Simulation summary

PBE+U run on orthorhombic Mn2 O9 Sc1 Sr4 (#42) finished: largest on-site spin moment = 3.580 μ_B
MEAM (force field) run on B1 AlN, +1.6% biaxial strain in the (111) plane, other dimensions held finished: energy relative to the unstrained structure = 9.432 meV/atom, mean biaxial stress (tension positive) = 10.53 GPa
PET-OMAD-S (machine-learned potential) run on Sn2Si5 (R3m) (remark: without LO-TO splitting) finished: highest phonon wavenumber at q = 0 (without LO–TO splitting) = 465 cm^-1
PBEsol run on RuIrNi (I4mm) finished: formation energy from the elements = 0.1 eV atom⁻¹
LDA run on trigonal Cu7 In4 Ni1 (#164) (remark: doubtful: it includes the strain energy of another functional's geometry) finished: formation energy from the elements = 0.1 eV atom⁻¹
revPBE run on BaSrTi2O6 (P4/mmm) finished: calculated bandgap = 1.8 eV; vs lab value: Ba0.5Sr0.5TiO3 (alloy, Pm-3m): optical gap 3.05 eV (film, spin-coated at 5500 rpm on Si(100), annealed 850 C, reflectance Tauc plot)
PET-OMat-S+D3(BJ) (machine-learned potential) run on monoclinic Al1 As5 Ga4 (#8) finished: formation energy from the elements = -0.3 eV atom⁻¹
mBJ run on boehmite (HAlO₂) (#36), +1.6% biaxial strain in the (010) plane finished: electron band mass = 0.46 m_0
CHGNet 0.3.0 (machine-learned potential) run on NaLiNb2O6 (R3), +1% biaxial strain in the (0001) plane finished: energy relative to the unstrained structure = 0.864 meV/atom, mean biaxial stress (tension positive) = 1.175 GPa
PBEsol run on Mo1 Te4 W1, two-dimensional crystal finished: VBM depth below vacuum = 4.8 eV
PBE+D3(BJ) run on monoclinic Be1 Na2 O4 Si1 (#7) finished: formation energy from the elements = -2.5 eV atom⁻¹
MACE-MPA-0+D3(BJ) (machine-learned potential) run on tetragonal Au4 K1 La1 O8 (#82) (remark: without LO-TO splitting) finished: highest phonon wavenumber at q = 0 (without LO–TO splitting) = 601 cm^-1
r2SCAN run on Hf2 S3 Se3 Sn1, two-dimensional crystal, +1.5% biaxial strain in its plane finished: VBM depth below vacuum = 6.4 eV
PET-OMat-S (machine-learned potential) run on orthorhombic Pb1 S1 (#63) (remark: doubtful: it includes the strain energy of another functional's geometry) finished: formation energy from the elements = -0.5 eV atom⁻¹; vs lab value: Pb1 S1 (Fm-3m): formation enthalpy -100.4 kJ/mol (298 K)
LDA run on orthorhombic C4 Li1 Sn2 (#38) finished: electronic DOS in a window of about ±0.2 eV centered on the Fermi energy = 0.237 states/eV per atom
PBE run on rhombohedral Ge3 Si1 (#160), +1.2% shear strain between [0001] and [11-20] finished: energy relative to the unstrained structure = 0.480 meV/atom, τ_shear = 0.558 GPa